DFT results

baddeleyite-type hafnium oxide, pair made of a vacancy on the hafnium sublattice and a tungsten atom occupying a hafnium lattice site, charge -1, spin 1/2, about C1 symmetry, nucleus: Hf with 7 O at 2.05 to 2.26 Å, 3.63 Å from the atom with the most spin / HSE06 hybrid DFT (remark: this charge is never the stable one; the isotropic part lacks core polarization) / isotropic component of the ¹⁷⁷Hf hyperfine tensor -1.63 MHz / ¹⁷⁷Hf anisotropic hyperfine parameter b (A∥ = a + 2b) 0.09 MHz